Computed values

compound & symmetry & system & method & remark & result \\
\hline
AlBeGaSe$_4$ & I$\bar{4}$, No. 82 & $\mathrm{Pb_{Al}}$ defect, 1 in every 8 substituted & r²SCANh & doubtful & total spin moment m$_s$ of the cell 1 μ_B \\
Ba$_2$GaNbO$_6$ & P4/mmm, No. 123 & neutral $\mathrm{V_{Ba}}$ defect, simulation box of 30 atoms & DFT (PBEsol) & doubtful: the moment doesn't fit the electron count, so bands are partly filled on this k-mesh & total spin moment m$_s$ of the cell 1.493 μ_B; largest local magnetic moment (spin contribution) 0.244 μ_B \\
O$_4$PdS & C2/c, No. 15 & $\mathrm{H_{O}}$ defect (site 2 of 2), 1 in every 32 substituted & WC & - & total spin moment m$_s$ of the cell 1 μ_B; largest local magnetic moment (spin contribution) 0.510 μ_B \\
BiSb$_5$Se$_3$Te$_6$ & P3m1, No. 156 & neutral $\mathrm{Bi_{Se}}$ defect (next to 6 Sb), simulation box of 45 atoms & optB88-vdW & doubtful & total spin moment m$_s$ of the cell 0.497 μ_B; largest local magnetic moment (spin contribution) 0.096 μ_B \\
N$_2$RaTh & P6$_3$/mmc, No. 194 & neutral $\mathrm{V_{Th}}$ defect, simulation box of 32 atoms & DFT (PBEsol) & doubtful: the moment doesn't fit the electron count, so bands are partly filled on this k-mesh & total spin moment m$_s$ of the cell 3.731 μ_B; largest local magnetic moment (spin contribution) 0.382 μ_B \\
orthorhombic ZnSiN2 & Pna21 & Cu substituting for Zn, 1 in 8 & r2SCAN meta-GGA & - & total spin moment m$_s$ of the cell 1 μ_B; largest local magnetic moment (spin contribution) 0.563 μ_B \\
O$_4$SnSr$_2$ & Cmce, No. 64 & $\mathrm{Cd_{Sn}}$ defect, 1 in every 4 substituted & MS1 & - & total spin moment m$_s$ of the cell 2 μ_B; largest local magnetic moment (spin contribution) 0.272 μ_B \\
Ca3NbN3 & Cmcm & neutral Ca vacancy (5-fold site), 28-atom cell & HLE17 & doubtful: the moment doesn't fit the electron count, so bands are partly filled on this k-mesh & total spin moment m$_s$ of the cell 1.333 μ_B; largest local magnetic moment (spin contribution) 0.431 μ_B \\
Br$_2$CdCl$_2$Rb$_2$ & I4/mmm, No. 139 & neutral $\mathrm{Cu_{i}}$ defect, simulation box of 35 atoms & DFT (PBEsol) & doubtful & total spin moment m$_s$ of the cell 0.467 μ_B; largest local magnetic moment (spin contribution) 0.038 μ_B \\
As$_3$In$_6$P$_2$Sb & P$\bar{4}$m2, No. 115 & $\mathrm{Sn_{Sb}}$ defect, 1 in every 4 substituted & DFT (PBEsol) & doubtful & total spin moment m$_s$ of the cell 0.257 μ_B; largest local magnetic moment (spin contribution) 0.048 μ_B \\
Sc2GaAl3N6 & P3m1 & neutral Sc vacancy (site 1 of 2), 48-atom cell & r2SCAN meta-GGA & doubtful: the moment doesn't fit the electron count, so bands are partly filled on this k-mesh & total spin moment m$_s$ of the cell 2.306 μ_B; largest local magnetic moment (spin contribution) 0.275 μ_B \\
S$_4$SnTi & P3m1, No. 156 & neutral $\mathrm{V_{Sn}}$ defect (site 2 of 2), simulation box of 36 atoms & N12 & doubtful: the moment doesn't fit the electron count, so bands are partly filled on this k-mesh & total spin moment m$_s$ of the cell 0.727 μ_B; largest local magnetic moment (spin contribution) 0.069 μ_B \\